DFT results

Calculations on O on the N site of a two-Si-coordinated N dangling bond near the Si3N4/Si(001) interface (d_int = 0.4 Å (in a-Si3N4, from interface #1)) with HSE06 (remark: one site in one model; the defect moves or rebonds away from this site; not checked against measurements) yield a reaction energy for passivation exchanging atoms with gas-phase O2 and N2, Fermi level at mid-gap of Si, exothermic negative of -3.65 eV.

With HISS, we obtain for the O-for-N substitution at a threefold N bonded to two Ga and one Al, close to the interface between Si3N4 and the polar faces of Al0.25Ga0.75N (d = 1.0 Å into Al0.25Ga0.75N, interface 2: N-polar Al0.25Ga0.75N(000-1)/Si3N4) (remark: one site in one model; the defect moves or rebonds away from this site; not checked against measurements) a passivation reaction energy (negative = exothermic) with O2 and N2 molecules as reservoirs, EF at mid-gap of Al0.25Ga0.75N of -3.85 eV.